Calculated properties

Q: What does DFT-HSE06 give for the carbon–calcium complex (C(O)–Ca(Al)) in corundum (Al₂O₃) (charge 0, spin 1/2, about C1 symmetry, nucleus: Al with 5 O at 1.85 to 1.99 Å and 1 C at 2.14 Å, 2.14 Å from the atom with the most spin) (remark: this charge is never the stable one; the isotropic part lacks core polarization)?
A: The smallest-magnitude principal value of the ²⁷Al hyperfine tensor is 56.5 MHz, the ²⁷Al principal hyperfine constant Aii (middle in magnitude) is 57.2 MHz and the ²⁷Al principal hyperfine constant Aii (largest in magnitude) is 80.6 MHz.